Calculated properties

## Sn3Zn3Se5Te (P3m1, #156)
TASK results
orientationally averaged effective hole mass (harmonic average): 0.767 m_e

## Sr2La2NiW2O12 (R-3m, #166), under 5 GPa pressure
r2SCAN results
unit-cell edge length a: 5.512 Å
unit-cell edge length c: 26.39 Å
density ρ: 7.686 g/cm3
nearest-neighbor distance averaged over all atoms: 2.056 Å
shortest bond length from O to its first coordination sphere: 1.844 Å
longest O bond length in the first coordination shell: 1.986 Å